Computed values

P63mc AlN(10-10) on P-3m1 La2O3(0001), fit 2
functional: r²SCAN+rVV10
work of separation W_sep: 2.09 J/m2
shortest distance across the interface: 1.76 angstrom
interface dipole potential step ΔV: 1.15 eV

InP (110) (F-43m)/SrIn2P2 (10-10) (P63/mmc) interface
functional: r²SCAN+rVV10
work of separation W_sep: 0.824 J/m2
shortest distance across the interface: 2.55 angstrom
interface dipole potential step ΔV: 1.02 eV